Computed values

Compound & Space group & Case & Functional & Calculated band gap [eV] \\
\hline
Ca$_{2}$MgS$_{3}$ & #164 & - & r²SCAN & 2.97 \\
K$_{2}$LiGaAs$_{2}$ (1 1 0) & #64 & 9.6-Å-thick slab & GGA-PBEsol & 0.96 \\